Q: What does hybrid DFT (HSE06) give for ordered Ga<sub>0.5</sub>Al<sub>0.5</sub>P (space group P2<sub>1</sub>/m, #11)?
A: The lattice parameter along the a axis is 6.677 Å, the b-axis length is 3.857 Å, the c-axis lattice parameter is 6.833 Å, the crystal density is 3.166 g/cm3, the average nearest-neighbor distance is 2.297 Å and the β (conventional cell) is 109.0 °.

Task: estimate the hybrid DFT (HSE06) result for a neutral Al vacancy (V<sub>Al</sub>) (site 1 of 3) in Al<sub>3</sub>Ga<sub>4</sub>P<sub>4</sub>As<sub>3</sub> (space group R3m, #160) (supercell size: 42 atoms, reference: pure elements) (remark: doubtful: it includes the strain energy of another functional's geometry).
Answer: formation energy 6.15 eV

Q: What does r2SCAN+D3(BJ) give for the (100) surface of SrAgZnSi2 (space group I-4m2) (8.5 Å film)?
A: The mean density of states in a window of roughly ±0.2 eV centred on E<sub>F</sub> is 0.348 states/eV per atom.

Task: estimate the r2SCANh result for Zn<sub>3</sub>Hg<sub>3</sub>SeTe<sub>5</sub> (space group Pm, #6).
Answer: calculated widest band gap in the vicinity of the Fermi level 0.730 eV and calculated HOMO-LUMO gap 0.730 eV

Q: What does DFT (r2SCAN) give for W incorporated on the Ti sublattice (W<sub>Ti</sub>) (site 1 of 2) in ordered TiTa<sub>0.25</sub>Nb<sub>0.75</sub>Ru<sub>2</sub> (space group R-3m, #166) (8.33% W substitution)?
A: The lattice parameter along the a axis is 4.399 Å, the c-axis lattice parameter is 43.42 Å and the atomic volume change ΔΩ/Ω<sub>0</sub> is 0.379 %.

Task: estimate the SOGGA11 result for Y2Ir3Rh (space group R-3m).
Answer: mean density of states in a window of roughly ±0.4 eV centred on E<sub>F</sub> 0.724 states/eV per atom

Task: estimate the PET-MAD-S 1.6 (machine-learned potential) result for CaCu3 (space group R-3m).
Answer: volume per atom 17.9 Å3/atom

Q: What does DFT-PBEsol give for Zn<sub>6</sub>AgPd<sub>2</sub> (space group P-62m, #189)?
A: The ΔH<sub>f</sub> is -0.24 eV atom⁻¹.

Q: What does r2SCAN+rVV10 give for Fe substituting for Ga in β-GaSe (space group P63/mmc) (1 in 16)?
A: The net spin magnetization integrated over the cell is 5 μ_B and the highest spin magnetic moment among all atomic sites is 3.651 μ_B.

Q: What does DFT-PBEsol give for a neutral Nb vacancy (Vac<sub>Nb</sub>) in VNb<sub>2</sub>O<sub>6</sub> (space group P4<sub>2</sub>/mnm, #136) (36-atom simulation cell) (remark: not the ground state)?
A: The mean density of states in a window of roughly ±0.4 eV centred on E<sub>F</sub> is 0.407 states/eV per atom, the spin polarization near E<sub>F</sub> is 65.30 %, the net spin magnetization integrated over the cell is 6.921 μ_B and the highest spin magnetic moment among all atomic sites is 1.323 μ_B.

Q: What does DFT-PBEsol give for SnAg<sub>2</sub>BaTeS<sub>2</sub>Se (space group P1, #1)?
A: The ΔH<sub>f</sub> is -0.68 eV atom⁻¹.

Q: What does DFT-PBEsol give for CuLi<sub>4</sub>Ni<sub>7</sub> (space group Pm, #6)?
A: The ΔH<sub>f</sub> is 0.02 eV atom⁻¹.

Task: estimate the DFT (r2SCAN) result for the (100) surface of Pd6CuZn2 (space group Fmmm) (6.0 Å film).
Answer: average nearest-neighbor distance 2.548 Å, film thickness (nucleus to nucleus) 4.094 Å and shortest nearest-neighbor distance 2.511 Å

Q: What does rVV10 give for a neutral native Cl interstitial (Cl<sub>i</sub>) in NiMnCl<sub>6</sub> (space group P-31m, #162) (24-atom simulation cell)?
A: The net spin magnetization integrated over the cell is 16 μ_B and the highest spin magnetic moment among all atomic sites is 3.475 μ_B.

Task: estimate the r2SCAN+SOC result for Rh<sub>11</sub>CdTa<sub>4</sub> (space group P4/mmm, #123) (intermediate defect pair).
Answer: mean density of states in a window of roughly ±0.4 eV centred on E<sub>F</sub> 0.570 states/eV per atom

Task: estimate the DFT (r2SCAN) result for neutral Mg on the Au site (Mg<sub>Au</sub>) in GaAu<sub>2</sub>MgBa (space group I-4m2, #119) (supercell size: 25 atoms, reference: pure elements).
Answer: formation energy 1.48 eV

Task: estimate the DFT-PBEsol result for rutile-type PdF<sub>2</sub> (space group P4<sub>2</sub>/mnm, #136).
Answer: mean density of states in a window of roughly ±0.2 eV centred on E<sub>F</sub> 0.785 states/eV per atom

Task: estimate the r2SCAN+rVV10 result for Co incorporated on the Sn sublattice (Co<sub>Sn</sub>) in rock-salt SnSe (1/16 substitution) (remark: doubtful: the cells may differ in a second way, such as a distortion that only some of them made, so their differences needn't come from the stated change).
Answer: energy of substitution 1.23 eV

Q: What does DFT (r2SCAN) give for the (10-10) face of Nb<sub>2</sub>HfC<sub>3</sub> (space group P-3m1, #164) (slab thickness = 8.3 Å)?
A: The surface energy σ is 3.67 J/m².

Task: estimate the DFT-PBEsol result for Ge incorporated on the Ga sublattice (Ge<sub>Ga</sub>) (site 4 of 4) in Ga<sub>4</sub>HgSb<sub>4</sub>Se (space group R3m, #160) (1/16 substitution).
Answer: energy of substitution 0.86 eV

Q: What does DFT (LDA) give for the (110) face of Ga<sub>2</sub>SiSe (space group I-42d, #122) (slab thickness = 4.0 Å)?
A: The EA is 4.18 eV.

Task: estimate the DFT-PBEsol result for the (110) surface of HfZn8 (space group I4/mmm) (11.7 Å film).
Answer: surface energy σ 1.18 J/m²

Q: What does MS0 give for a neutral Ti vacancy (V<sub>Ti</sub>) (next to 6 N) in GaTi<sub>3</sub>CN (space group P-3m1, #164) (supercell size: 48 atoms, reference: pure elements) (remark: doubtful: it includes the strain energy of another functional's geometry)?
A: The formation energy is 2.89 eV.

Task: estimate the DFT (LDA) result for the (101) surface of K2OsO2Cl4 (space group I4/mmm) (16.3 Å film) (remark: doubtful: it includes the strain energy of another functional's geometry).
Answer: surface energy σ 0.14 J/m²

Q: What does DFT (LDA) give for an isolated sheet of Pt<sub>2</sub>MnSe<sub>6</sub> (space group C2/m, #12) (2-layer slab)?
A: The highest spin magnetic moment among all atomic sites is 2.895 μ_B.

Q: What does HISS give for the (100) face of ordered In<sub>0.4</sub>Al<sub>0.6</sub>Sb (space group I-4m2, #119) (slab thickness = 4.5 Å) (remark: doubtful: it includes the strain energy of another functional's geometry)?
A: The surface energy σ is 0.49 J/m².

Task: estimate the HISS result for the (11-20) face of CuSiAsS (space group R3m, #160) (slab thickness = 7.5 Å).
Answer: calculated E<sub>g</sub>^dir 1.797 eV

Task: estimate the DFT (r2SCAN) result for In<sub>2</sub>CuAu<sub>6</sub> (space group P4<sub>2</sub>/mnm, #136).
Answer: volume per atom 17.6 Å3/atom

Q: What does hybrid DFT (HSE06) give for the (001) surface of Au6Ag5Cu (space group Immm) (18.2 Å film) (remark: doubtful: it includes the strain energy of another functional's geometry)?
A: The surface energy σ is 0.90 J/m².

Task: estimate the PET-OMat-S (machine-learned potential) result for Mn<sub>8</sub>N (space group Fm-3m, #225) (remark: without LO-TO splitting).
Answer: highest phonon wavenumber at q = 0 (without LO–TO splitting) 580 cm⁻¹

Task: estimate the hybrid DFT (HSE06) result for the (100) face of IrLaGeN (space group P4/nmm, #129) (slab thickness = 12.1 Å).
Answer: calculated band-gap energy 0.00 eV

Q: What does vdW-DF2 give for the (010) face of ordered In<sub>0.6</sub>Al<sub>0.4</sub>P<sub>0.8</sub>As<sub>0.2</sub> (space group Imm2, #44) (slab thickness = 8.1 Å) (remark: doubtful: it includes the strain energy of another functional's geometry)?
A: The surface energy σ is 0.70 J/m².